{"compound": "ZrPdSn", "space_group": "F-43m", "method": "the relaxation of a second structure type (r²SCAN)", "DFT bandgap change ΔEg on going to the PbFCl-type phase [eV]": -0.56, "relative volume change on going to the PbFCl-type phase [%]": -5.8}